Simulation summary

single Ti adatom on Cu(100) with both in-plane lattice constants reduced by 3% by RPBE (remark: the same calculation in r2SCAN+rVV10 missed its lab check on metal adatoms) -> adsorption energy relative to the free atom (negative = bound) -3.101 eV